DFT results

Q: What does r²SCAN give for Ni5Cr (space group Cmmm, #65)?
A: The number of electrons in occupied 3d states per Cr atom is 5.1, the occupied Cr 3d band center relative to the Fermi level is -2.18 eV, the number of electrons in occupied 3d states per Ni atom is 8.8 and the occupied Ni 3d band center relative to the Fermi level is -2.24 eV.

Task: estimate the r²SCAN result for Sc4BiSb2Se (space group P2/m).
Answer: number of electrons in occupied 5s states per Sb atom 1.6, occupied Sb 5s band center relative to the Fermi level -9.89 eV, number of electrons in occupied 5p states per Sb atom 4.0, occupied Sb 5p band center relative to the Fermi level -3.00 eV, number of electrons in occupied 4p states per Se atom 4.8 and occupied Se 4p band center relative to the Fermi level -4.69 eV

Q: What does r²SCAN give for Ti3CuIn (space group C2/m)?
A: The number of electrons in occupied 5p states per In atom is 2.8 and the occupied In 5p band center relative to the Fermi level is -2.67 eV.

Q: What does r²SCAN give for ScNb2Al (space group P4/mmm)?
A: The number of electrons in occupied 3d states per Sc atom is 1.8, the occupied Sc 3d band center relative to the Fermi level is -1.58 eV, the number of electrons in occupied 4d states per Nb atom is 4.3, the occupied Nb 4d band center relative to the Fermi level is -1.68 eV, the number of electrons in occupied 3p states per Al atom is 2.4 and the occupied Al 3p band center relative to the Fermi level is -2.33 eV.